Calculated properties

| Crystal | Symmetry | System | Functional | Remark | Result |
|---|---|---|---|---|---|
| B at the Σ9 (114)[1-10] symmetric tilt boundary in body-centred cubic Mo | - | solute coverage of 1.19 nm⁻² | PBEsol | the same calculation in r2SCAN missed its lab check | lowest segregation energy E<sub>seg</sub>,min with respect to the most stable solute site in bulk Mo (negative if bound) -3.46 eV |
| monoclinic ZrO<sub>2</sub> | - | Co substitutional on Zr, at the chemical-potential limit giving the lowest formation energy, Δμ(Co) = -1.77 eV, Δμ(Zr) = -9.04 eV (elemental references) | r²SCAN with HSE06 band edges | not checked against measurements | charge-state -3 formation energy (E<sub>F</sub> at the VB maximum) 11.69 eV; midgap formation energy 1.35 eV |
| a-InGaZnO (In:Ga:Zn = 10:1:1) | - | O atom (bonded to 4 In; 3.76 Å from the defect) at interstitial H (charge -1; as a hydroxyl; nearest metals In at 2.6 Å, Zn at 2.6 Å, In at 2.7 Å, In at 2.8 Å and Zn at 2.9 Å) | LAK on r²SCAN geometries | such values missed their lab check; a learned potential made the glass; it may ionize in a larger cell; metals trap two of the electrons, and in HSE06 such forms are almost never as stable as charge +1 | ¹⁷O NMR quadrupolar coupling parameter C_Q 1.62 MHz |
| *Al(CH<sub>3</sub>)<sub>3</sub>Br → *Al(CH<sub>3</sub>)<sub>3</sub> + *Br over W(110) | - | - | RPBE//rev-vdW-DF2 | this method puts whole depositions too far uphill; a bond is so stretched that an adsorbate may be little more than its pieces | ΔE<sub>rxn</sub> (species adsorbed separately) 0.07 eV |
| amorphous form of InGaZnO<sub>4</sub> | - | Zn atom (bonded to 4 O at 1.88 to 2.04 Å), non-defective cell, melt-quench realization 1 | r²SCAN with semicore states | such values missed their lab check; a learned potential made the glass | C_Q (e²qQ/h) of ⁶⁷Zn -20.4 MHz |
| SiH<sub>4</sub>* + F* → SiH<sub>3</sub>* + HF* on the Si-terminated (10-11) surface of hexagonal MoSi<sub>2</sub> | - | - | RPBE//rev-vdW-DF2 | - | activation energy E<sub>a</sub> (reference: reactants adsorbed separately) 1.75 eV |
| Cl + Re system (two neutral atoms in free space) | - | lowest state found, positive when the dipole vector (− to +) points toward Re | scalar-relativistic r²SCAN | - | μ(R = 0.3 Å) -2.93 D; μ(R = 0.35 Å) -2.66 D; μ(R = 0.4 Å) -3.24 D; μ(R = 0.45 Å) -2.94 D; μ(R = 0.5 Å) -2.76 D; μ(R = 0.6 Å) -2.15 D |
| wurtzite AlN alloyed with Ca and Si at 8.33% and 8.33% of the cation sites, respectively | - | (0001) film, in-plane biaxial strain 0%, a single quasi-random Al<sub>40</sub>Ca<sub>4</sub>Si<sub>4</sub>N<sub>48</sub> configuration | r²SCAN+rVV10 | this method missed its lab check | ion-clamped dielectric constant perpendicular to c 4.35; ε<sub>∞</sub>,∥ 4.52 |
| gas-phase dissociation GeCl4(py) → GeCl3(py) + Cl | - | py: pyridine | r²SCAN-D4//ωB97X-D3(BJ) | not checked against measurements | bond dissociation energy D_0 3.20 eV |
| bare Ru(0001) | - | H2O adsorbed on a full inhibitor layer of acetylacetone (enol) (bound by Hacac → C5H7O2* + ½ H2; 2.5 per nm²), 1.57 nm² cell | optB88-vdW//r²SCAN+rVV10 | r2SCAN+rVV10 missed its lab check on layers' densities and losses | molecular E<sub>ads</sub>, negative for exothermic adsorption -0.47 eV |
| amorphous SiBCN containing 8 atomic percent hydrogen (modeled as Si<sub>28</sub>B<sub>24</sub>N<sub>54</sub>C<sub>8</sub>H<sub>10</sub>) | - | reaction B-N + NH3 → B-NH2 + H-N of one molecule with one B-N bond, at one 1.51 Å bond selected for low product energy, attacked B coordinated by 3 N, leaving N by 1 B and 2 Si, its other bonds at 96° and 105° to the breaking bond | transition-state theory on r²SCAN+rVV10 | not checked against measurements; the glass is a bond-switching model; other bonds change too; this glass's gap and easiest reactions may be those of defects; may be several orders of magnitude too high; the search may have missed a lower form; no tunnelling or back reaction | log10(k/s⁻¹) at 25 °C, with the molecule already next to the bond -107.1; log₁₀ of the pseudo-first-order rate constant per bond in s⁻¹, in equilibrium with gas at 1 bar and 25 °C -107.1 |
| gaseous AlF3⁺ | - | doublet, cation of: aluminium trifluoride | ωB97X-D3(BJ) | - | Hirshfeld partial charge on aluminum 1.16 e; algebraically smallest Hirshfeld charge of an individual fluorine atom -0.20 e; highest Hirshfeld charge on any F atom 0.02 e; Hirshfeld spin population on the Al atom 0.00; lowest Hirshfeld spin population among the fluorine atoms 0.00; highest Hirshfeld-partitioned spin population at a single F center 0.50 |
| C<sub>2</sub>H<sub>5</sub>* dissociation into CH<sub>3</sub>CH* and H* on the Si-terminated C49-TiSi<sub>2</sub>(021) surface (a < c < b) | - | - | harmonic transition-state theory on RPBE//rev-vdW-DF2 | - | log10 of the forward rate constant in s⁻¹ at 200 °C 3.0; log10 of the forward rate constant in s⁻¹ at 300 °C 4.7; log10 of the forward rate constant in s⁻¹ at 400 °C 5.9; 300 °C reverse rate constant per site at unit coverages, log10(k/s⁻¹) 8.8 |
| polar orthorhombic (Pca21) ZrO2 with Sb on 18.8% of the cation sites and compensating vacancies on 4.69% of the O sites | - | stress-free, one quasi-random Zr26Sb6O61 cell, single domain, axis 1 the long one and 3 along the polarization as counted from fluorite | LDA | not checked against measurements | elastic modulus C11 301 GPa; elastic modulus C22 303 GPa; elastic modulus C33 307 GPa; elastic modulus C23 116 GPa; elastic modulus C13 100 GPa; elastic modulus C12 122 GPa |
| Si | Fd-3m | interstitial O at the 90° Shockley partial, Burgers vector 1/6⟨112⟩, line along ⟨110⟩, glide plane (111), core structure: glide set, with the double-period reconstruction, one defect per 15.4 Å of line | r2SCAN | - | d<sub>NN</sub>(O), bulk, q = 0 1.61 Å; Lowdin charge of O, bulk defect in charge state 0 -0.81 e; bulk defect relaxation volume (q = 0) 12.3 Å^3 |
| methylated amorphous SiO<sub>2</sub> with 2.8 × 10¹⁴ Si-CH<sub>3</sub>/cm² and 1.4 × 10¹⁴ OH/cm² (SiOCH model) | - | reaction Ru(PhEt)(Et-chd) → Ru(PhEt)* + Et-chd (Ru(PhEt)(Et-chd) = (1-ethyl-1,4-cyclohexadiene)(ethylbenzene)ruthenium) at a full inhibitor layer of butylphosphonic acid (bound by BuPO3H2 + OH* → PC4H10O3* + H2O; 0.7 per nm²), supercell area of 1.45 nm² | r²SCAN+rVV10 | not checked against measurements; one patch of a glass that a learned potential made; the slab may have a lower form | reaction energy to the fully separated products, referenced to the separated reactants 3.31 eV |
| native oxide of tungsten, modeled as amorphous WO<sub>3</sub> with 4.1 OH per nm² | - | reaction [C4H10O3P]* + Ru(tmm)(CO)3 → [C4H10O3P]Ru(tmm)(CO)2* + CO (Ru(tmm)(CO)3 = tricarbonyl(trimethylenemethane)ruthenium) at a full inhibitor layer of butylphosphonic acid (bound by BuPO3H2 + OH* → PC4H10O3* + H2O; 1.4 per nm²), supercell area of 1.46 nm² | HSE06-D3(BJ)//r²SCAN+rVV10 | not checked against measurements; from a constrained structure, not a true saddle; its electronic state is in doubt; may be too low, as electrons probably enter the slab's coarsely sampled conduction band; one patch of a glass that a learned potential made | ΔE<sub>TS</sub> (vs. separated reactants) 1.68 eV; barrier height measured from the adsorbed state 2.51 eV |
| a-InGaZnO (In:Ga:Zn = 1:1:2) | - | O atom (of a hydroxyl; neighbours Ga at 2.04 Å (which has 5 O), Zn at 2.12 Å (4 O), Zn at 2.16 Å (4 O); H at 0.969 Å; 0.97 Å from the defect) at interstitial H (charge -1; as a hydroxyl; nearest metals Ga at 2.3 Å, Zn at 2.4 Å, Zn at 2.5 Å, Zn at 2.5 Å and In at 3.1 Å) | r²SCAN ΔSCF | a learned potential made the glass; it may ionize in a larger cell; metals trap two of the electrons, and in HSE06 such forms are almost never as stable as charge +1; without the cell's charged background, about 0.2 eV higher per unit of positive charge | O 1s chemical shift in binding energy, referenced to the average of all O sites in the defect-free film 1.87 eV |
| gaseous NHBr⁺ | - | triplet, cation of: bromohydridonitrogen | ωB97X-D3(BJ) | a ground state's spin is unsure | Hirshfeld partial charge on nitrogen 0.08 e; Hirshfeld partial charge on hydrogen 0.26 e; Hirshfeld partial charge on bromine 0.66 e; Hirshfeld spin population on the N atom 1.20; Hirshfeld spin population on the H atom 0.07; Hirshfeld spin population on the Br atom 0.73 |
| gaseous CBrI | - | name: bromoiodomethylene | r²SCAN-D4//ωB97X-D3(BJ) | - | adiabatic ionisation potential (AIP) 8.25 eV |
| ZnO (hexagonal, P63mc) with 2.78% Nb occupancy on the Zn site (1.2×10²¹ cm⁻³) | - | periodic array of neutral dopants, at the undoped r2SCAN lattice, site symmetry m, no spin-orbit coupling | LAK on r²SCAN geometries | the same calculation in HSE06 missed its lab check; another form is close in energy, and other methods may prefer it | calculated Δ(E<sub>C</sub> − E<sub>V</sub>) of the pristine host with the same density n of jellium-compensated electrons -0.009 eV; increase in the absorption threshold energy on adding the same number of electrons to the undoped host in jellium 1.313 eV; electron optical effective mass (undoped host, same electron concentration, jellium background) 0.469 m_0; unscreened plasma frequency of the undoped host with the same number of electrons in a jellium background 1.86 eV |
| a-InGaZnO (In:Ga:Zn = 4:1:1) | - | O atom (bonded to 2 In and 1 Ga; 3.59 Å from the defect) at interstitial H (charge -1; as a hydroxyl; nearest metals Ga at 2.3 Å, In at 2.4 Å, In at 2.6 Å, Zn at 2.7 Å and In at 2.7 Å) | r2SCAN | not checked against measurements; a learned potential made the glass; metals trap two of the electrons, and in HSE06 such forms are almost never as stable as charge +1; without the cell's charged background, about 0.2 eV higher per unit of positive charge; with the core hole its sign may differ | initial-state O 1s binding energy relative to the average for oxygen in the defect-free film -0.07 eV; defect-induced initial-state shift in the O 1s binding energy of the same atom 0.03 eV |
| amorphous In-Ga oxide (In:Ga = 3:1) | - | Ga atom (bonded to 4 O at 1.82 to 1.84 Å), defect-free, quenched sample 3 | LAK on r²SCAN geometries | such values missed their lab check; a learned potential made the glass | ⁷¹Ga NMR quadrupolar coupling parameter C_Q 14.5 MHz |
| disordered RuO2 layer on Ru(0001), with 3.8 OH per nm² (a model of ruthenium's native oxide) | - | reaction O-H* + Hf(NMe2)4 → O-Hf(NMe2)3* + HNMe2 (Hf(NMe2)4 = tetrakis(dimethylamido)hafnium), 1.57 nm² cell, gas at 10 Pa | transition-state theory on r²SCAN+rVV10 | not checked against measurements; one patch of a glass that a learned potential made | Arrhenius desorption energy E<sub>des</sub> of the gaseous product, T = 250 °C 0.75 eV; base-10 logarithm of the Arrhenius A factor for release of the gaseous product from the surface, in s⁻¹, at 250 °C 18.7; log10 of the desorption rate constant of the gaseous product in s⁻¹ at 250 °C 11.4 |